Within PBE+D2, Sn7Si5 (space group P3m1) (under 1 GPa) is found to have a near-Fermi-level density of states (DOS, window half-width ≈ 0.4 eV) of 0.194 states/eV per atom. ordered Si0.5Ge0.5O2 (space group Cmmm) (under biaxial strain of -1.5% in the (001) plane) was studied in GW (G0W0@PBE), where its theoretical band-gap energy equals 5.8 eV.